First-principles data

EAM (force field) predicts that L12 AlCu3 has a mixing energy relative to Cu and Al in the Fm-3m structure of -236.5 meV atom⁻¹.